Calculated properties

TiN/o-Hf0.5Zr0.5O2/TiN stack in short circuit ((001)-oriented Pca2_1 film, Ti-terminated (111) electrodes), 8 cation planes thick, ordered alloy, rock-salt TiN strained to the film, abrupt single-domain model, polarization relative to cubic fluorite, Nb in place of the metal of the electrode's first plane at the top interface, polarized away from the top interface by TASK on r²SCAN+rVV10 geometries (remark: not checked against measurements; the film became distorted at an interface) => electric field in the film perpendicular to the interfaces (positive in the polarisation direction) -4.2 MV/cm
H-terminated GaP(001)-(2×2), reaction Zn(C2H5)2(g) + H* → ZnC2H5* + C2H6(g) (exchange with a surface group; the molecule's C atom bonds to the surface group's H atom, and the rest of the molecule stays on the surface) at a surface P atom, H coverage of one per dimer, A = 1.18 nm² by RPBE//r²SCAN+rVV10 (remark: not checked against measurements) => ΔE_ads of the pre-reaction complex (negative when bound) 0.47 eV, E_rxn (non-interacting reactants to non-interacting products) -1.11 eV, energy change on going from infinitely separated reactants to surface-bound products, before any desorb -0.70 eV, ΔE for desorption of the volatile product -0.41 eV
corundum (Al2O3), Zr–La defect pair (Zr_Al–La_Al), charge +2, spin 1/2, about C1 symmetry, nucleus: Al with 6 O at 1.78 to 2.03 Å, 1.97 Å from the atom with the most spin by hybrid DFT (HSE06) (remark: the isotropic part lacks core polarization) => smallest-magnitude principal value of the ²⁷Al hyperfine tensor -12.3 MHz, aluminum-27 A-tensor principal value ranked second by magnitude -13.8 MHz, ²⁷Al principal hyperfine constant Aii (largest in magnitude) -14.6 MHz
amorphous InGaZnO4 of low density (4.75 g/cm³), H atom (neighbours Zn at 1.75 Å (which has 3 O), In at 1.98 Å (4 O), In at 2.02 Å (4 O); nearest O at 2.55 and 2.61 Å) at an O vacancy holding one H (charge 0; as H on metal; the missing O was bonded to 3 In; nearest metals In at 1.8 Å, In at 2.0 Å, In at 2.2 Å, Zn at 3.1 Å and Zn at 3.3 Å) by LAK on r²SCAN geometries (remark: a learned potential made the glass; it may ionize in a larger cell; this form is never the stable one in HSE06) => s-channel spin population in the atom's projector augmented-wave sphere 0.037 electrons
hydroxylated α-cristobalite SiO2(101) with 4.9 single silanols per nm², reaction O-Ru(C5H5)* + O3 → O-Ru(C5H5O3)* (oxidant's insertion; following O-H* + RuCp2 → O-Ru(C5H5)* + CpH; the grafted Ru is bonded to one O and one OH of the surface), periodic surface cell, 1.63 nm² by r²SCAN+rVV10 (remark: not checked against measurements; a barrierless path may exist; a spin crossing wasn't calculated; its electronic state is in doubt; one determinant describes ozone poorly) => TS energy vs. separated reactants -0.42 eV, energy barrier of the reverse step 1.00 eV
adsorbed tantalum cluster of 4 atoms on clean RuAl(110), lowest in energy among the flat-lying isomers by DFT-PBEsol => minimum Ta-Ta interatomic distance in the cluster 2.53 angstrom, closest contact with a surface Ru atom 2.32 angstrom, sum of the Bader charges of the cluster atoms 0.91 e, total Hirshfeld spin moment of the cluster 0.0 μB, cluster–support adhesion energy, E_adh (gas-phase cluster fixed in the adsorbed geometry as reference, positive for binding) 19.32 eV
Ir(211) surface step N2H4(a) → NH2NH(a) + H(a) (1.6 MeCp/nm² preadsorbed), cell cross-section 1.82 nm^2 by harmonic transition-state theory on rev-vdW-DF2 (remark: this method missed its lab check on clean surfaces' barriers) => log10 of the forward rate coefficient in s⁻¹ at 200 °C 8.9, log10 of the forward rate coefficient in s⁻¹ at 300 °C 9.6, log10 of the forward rate coefficient in s⁻¹ at 400 °C 10.1, log10(k_rev/s⁻¹) at 300 °C, per site at unit coverages 2.4
2H-MoS2 in P63/mmc, N on S's site next to P on S's site, 2H polytype, at the measured lattice, charge 0, C3v symmetry by hybrid DFT (HSE06) (remark: the structure may be metastable in r2SCAN) => mean separation of the defect's nitrogen atom from 3 neighbouring molybdenum atoms 2.001 angstrom, P–N bond length at the defect 1.957 angstrom
polar orthorhombic Hf0.5Zr0.5O2 (space group Pca2_1) with 3.12% of the cations replaced by Mg and 6.25% by Ta, stress-free boundary conditions, one quasirandom Zr15Hf14Ta2MgO64 simulation cell, whole-cell polarization switching that swaps polar and spacer layers by DFT (r2SCAN) (remark: the same calculation in r2SCAN+rVV10 missed its lab check; another path to the same state is lower; real films switch at far lower fields) => intrinsic coercive field from max. dE/dP along the path, forward switching 11.6 MV/cm, homogeneous-switching coercive field from the path's steepest slope, backward 14.3 MV/cm
RuCl4* + Al* → RuCl3* + AlCl* over Ru(0001) at an Al precoverage of 13.8 per nm², cell cross-section 1.02 nm^2 by harmonic transition-state theory on optB88-vdW//rev-vdW-DF2 (remark: the same calculation in rev-vdW-DF2 missed its lab check on clean surfaces' barriers; the surface itself rearranges; the barrier may be too low, as DFT didn't follow the whole path; may be too fast, as any rise to the separated fragments isn't counted) => log10 of the forward rate coefficient in s⁻¹ per surface site at 200 °C, for unit coverages of the reactants 4.2, log10 of the forward rate coefficient in s⁻¹ per surface site at 300 °C, for unit coverages of the reactants 5.9, log10 of the forward rate coefficient in s⁻¹ per surface site at 400 °C, for unit coverages of the reactants 7.0
Si2N2O in Cmc21, Mn on Si's site, charge +1, spin 1, about C1 symmetry, nucleus: Si with 1 O at 1.61 Å and 3 N at 1.71 to 1.76 Å, 3.0 Å from the atom with the most spin, mean of 2 alike by PBEsol on HSE06 geometries (remark: the isotropic part lacks core polarization) => isotropic ²⁹Si hyperfine parameter A_iso -9.14 MHz, anisotropic HF interaction constant b for ²⁹Si (defined by A∥ = a + 2b) -1.16 MHz
reaction Sc(Me-amd)(Cp)* → Sc(Cp)* + Me-amd* on Sc/Si-terminated ScSi(010) (axes c < a < b), Me-amd: N,N'-dimethylacetamidinate by harmonic transition-state theory on r²SCAN+rVV10//rev-vdW-DF2 (remark: the same calculation in rev-vdW-DF2 missed its lab check on barriers) => log10 of the forward rate coefficient in s⁻¹ at 200 °C -6.8, log10 of the forward rate coefficient in s⁻¹ at 300 °C -3.3, log10 of the forward rate coefficient in s⁻¹ at 400 °C -0.8, log10(k_rev/s⁻¹) at 300 °C, per site at unit coverages 7.1
NH3-mediated Si–N bond hydrolysis in Si(CH2SiH3)(OH)2–NHSiH3 (SiCN cluster model) in water, explicit solvation by 3 further H2O, 1 mol dm⁻³ etchant, by an associative mechanism by ωB97M-V/SMD//B3LYP-D4 (remark: this method missed its lab check) => Eel(reactant complex) − Eel(separated reactants) -47.4 kJ mol⁻¹, electronic energy of TS1 (Si–O bond formation and H transfer) relative to the separated reactants -5.3 kJ mol⁻¹, ΔEel (separated reactants → INT1 adduct) -28.0 kJ mol⁻¹, relative electronic energy of TS2 (H transfer, separated reactants as zero) 4.8 kJ mol⁻¹, electronic energy of the second reaction intermediate (adduct) measured from the reactants at infinite separation -36.1 kJ mol⁻¹, ΔEel of the Si–N bond-breaking transition state TS3 vs. separated reactants -33.5 kJ mol⁻¹
Ga7AlAs8 in F-43m, interstitial Fe, an ordered alloy by r²SCAN with HSE06 band edges (remark: a lower state may be missing; spin-orbit coupling matters here, and is left out; less sure for a partly filled d or f shell) => trap level Et − Ev (1+/0) 1.04 eV, trap depth Ec − Et (1+/0) 0.45 eV
W/Ta(110) (single adatom, 1.5% biaxial tensile strain) by DFT-PBEsol (remark: the same calculation in r2SCAN+rVV10 missed its lab check on metal adatoms) => Eb of the adatom relative to the free atom (negative = bound) -7.350 eV
gaseous GeF2(OH)2, name: difluorodihydroxygermane by binary-encounter-Bethe (BEB) theory on Hartree-Fock orbitals with an ωB97M-V threshold (remark: this method missed its lab check) => σ_max (total electron-impact ionization) 7.42 Å²